* Si5C (space group P-6m2), O substituting for C, 25% O: DFT (LDA) average DOS within approximately ±0.4 eV of the Fermi level 0.139 states/eV per atom